Computed values

Q: What does PBE give for cubic SrSnO<sub>3</sub> (5 GPa) (remark: doubtful)?
A: The lowest optical phonon at the zone centre (negative if imaginary) is 73.91 cm⁻¹.